1. parallel bilayer of GaSe-type InS on SnSe2 in AbC CaaC stacking, sites lettered from the bottom, anions in capitals, strained to a common lattice: HSE06-D3(BJ) on r²SCAN+rVV10 geometries (remark: not checked against measurements) electrostatic potential step Δφ across the slab (vacuum above minus below) 12.0 mV